Calculated properties

## 4H-SiC(0001) with 6.1 Cl atoms/nm² in place of OH in an initial monolayer of one OH per surface Si, 0.98 nm² cell
r²SCAN+rVV10 results
remark: from a provisional projection; on the hexagonally stacked one of this polytype's two terraces; the starting surface has a lower form
mean Cl-Si ICOHP (added Cl bonded to 1 Si): -7.62 eV
mean Cl-Si bond order ICOBI (added Cl bonded to 1 Si): 0.89

## Cl-terminated Si(111) (one Cl per top Si atom) with 3.5 Cl per nm² additionally adsorbed, 1.15 nm² cell
r²SCAN+rVV10 results
remark: a rebuilt layer, which a real surface needn't reach; from a provisional projection
mean Cl-Si ICOHP (added Cl bonded to 1 Si): -6.91 eV
mean Cl-Si bond order ICOBI (added Cl bonded to 1 Si): 0.85

## α-cristobalite SiO2(101) with 4.9 Q3 silanols per nm² before adsorption, after taking up 0.6 HCl per nm², 1.63 nm² cell
r²SCAN+rVV10 results
remark: from a provisional projection
mean Cl-Si ICOHP (added Cl bonded to 1 Si): -8.01 eV
mean Cl-Si bond order ICOBI (added Cl bonded to 1 Si): 0.88

## β-Si3N4(0001) with 6.0 NH2 and 6.0 NH per nm², after replacing 4.0 NH2 per nm² by Cl, 1.50 nm² cell
r²SCAN+rVV10 results
remark: from a provisional projection
mean Cl-Si ICOHP (added Cl bonded to 1 Si): -7.25 eV
mean Cl-Si bond order ICOBI (added Cl bonded to 1 Si): 0.82